Simulation summary

* Cd3Sn2TeI4Br4 (P-3m1), H in an interstitial position: the study of a defect (r2SCAN+rVV10, against HSE06's band edges) E_form (mid-gap Fermi level, growth conditions favoring the defect) 1.17 eV
* YAgSe2 (Pnma), As incorporated on the Se sublattice: the study of a defect (r2SCAN, against HSE06's band edges) E_form (mid-gap Fermi level, growth conditions favoring the defect) 0.95 eV
* K3Y3AgMg4GaSe3S9 (P3), P incorporated on the S sublattice: the study of a defect (r2SCAN, against HSE06's band edges, with one trapped carrier's self-interaction removed) E_form (mid-gap Fermi level, growth conditions favoring the defect) 2.16 eV
* WAs2Te2 (P3m1), H in an interstitial position: the study of a defect (r2SCAN+rVV10, against HSE06's band edges) E_form (mid-gap Fermi level, growth conditions favoring the defect) 1.31 eV
* LiGaZrSn2Ta2O13 (C2221), H in an interstitial position: the study of a defect (r2SCAN, against HSE06's band edges) E_form (mid-gap Fermi level, growth conditions favoring the defect) -0.15 eV
* Y2Be2O5 (P-1), H in an interstitial position: the study of a defect (r2SCAN, against HSE06's band edges) E_form (mid-gap Fermi level, growth conditions favoring the defect) 0.41 eV
* tetragonal GeS2 (I-42d), P on S's site: the study of a defect (r2SCAN+rVV10, against HSE06's band edges) E_form (mid-gap Fermi level, growth conditions favoring the defect) 1.21 eV
* TiGeO4 (Cmcm), O vacancy defect: the study of a defect (r2SCAN, against HSE06's band edges, with one trapped carrier's self-interaction removed) E_form (mid-gap Fermi level, growth conditions favoring the defect) -1.08 eV